Simulation summary

- Ho$_6$Ni$_{13}$Ga$_3$ [P$\bar{3}$m1, no. 164]: r2SCAN enthalpy of formation -0.5 eV per atom
- Fe2Cr4O15 [P1]: r2SCAN+U+rVV10 enthalpy of formation -1.6 eV per atom
- V$_4$CoNi$_3$Cu$_4$ [P2/m, no. 10]: r2SCAN enthalpy of formation -0.1 eV per atom
- Bi$_2$TiO$_5$ [P2$_1$, no. 4]: r2SCAN enthalpy of formation -2.0 eV per atom
- LiGeO$_2$F [Pnma, no. 62]: r2SCAN+rVV10 enthalpy of formation -2.3 eV per atom
- YRhSn [P-62m]: r2SCAN enthalpy of formation -1.0 eV per atom
- Sc$_2$Rh$_3$Al$_9$ [C2/c, no. 15]: r2SCAN enthalpy of formation -0.9 eV per atom
- Li$_3$RaBa$_2$Y$_2$BiO$_9$ [C222$_1$, no. 20]: r2SCAN enthalpy of formation -2.7 eV per atom